Within HISS, ordered Li2Sn0.5Si0.5S3 (Cm) is found to have a calculated bandgap of 4.13 eV.

Within DFT-PBEsol, Na2ScSbS4 (P2/m) (remark: without LO-TO splitting) is found to have a highest Γ-point phonon frequency of 297 cm-1.

Within RPA@r2SCAN, HfRhPtAu (Pmmm) is found to have an E_form of -0.84 eV per atom.

ScTaO4 (I-4m2) was studied in PET-OMAD-S (machine-learned potential), where its volume per atom equals 13.1 Å³/atom.